With r²SCAN, we obtain for S at the (11-24)[1-100] symmetric tilt grain boundary in hcp Ru (most stable site, one solute atom per 0.65 nm²) a shortest S–Ru interatomic distance involving the solute of 2.22 Å, a net atomic charge of the S solute (Bader) of -0.61 e and a sulfur solute atomic volume from Voronoi analysis of 11.1 Å3.
Calculations on a S_Ru substitutional defect at the Σ9 (221)[1-10] symmetric tilt GB in RuAl (CsCl type) (most energetically favourable site, 1 impurity atom per 0.80 nm²) with r²SCAN yield a shortest S–Ru interatomic distance involving the solute of 2.30 Å, a shortest S–Al interatomic distance involving the solute of 2.36 Å, a net atomic charge of the S solute (Bader) of -1.15 e and a sulfur solute atomic volume from Voronoi analysis of 15.1 Å3.
With r²SCAN, we obtain for S in place of an interfacial Sc atom in the Al3Sc(111)/Ru(0001) coincidence cell (preferred site, one solute per 0.87 nm², interface cell of 3:13 surface cells, relative rotation 16.1°, strain applied to Ru 2.7% and 2.7%) (remark: an idealized interface, with no sites tried inside the Ru) a shortest S–Ru interatomic distance involving the solute of 2.26 Å, a shortest S–Al interatomic distance involving the solute of 2.90 Å, a net atomic charge of the S solute (Bader) of -0.75 e and a sulfur solute atomic volume from Voronoi analysis of 15.2 Å3.
Calculations on S substituting for Ti at the coincidence interface of C54 TiSi2(001) with Ru(0001) (most stable site, one solute atom per 0.79 nm², matched at 1:3 surface cells, rotated by 29.9°, Ru strained by 2% and 1.4%, with a the shortest axis and c the longest) with r²SCAN (remark: an idealized interface, with no sites tried inside the Ru) yield a shortest S–Ru interatomic distance involving the solute of 2.23 Å, a shortest S–Si interatomic distance involving the solute of 2.84 Å, a net atomic charge of the S solute (Bader) of -0.52 e and a sulfur solute atomic volume from Voronoi analysis of 14.3 Å3.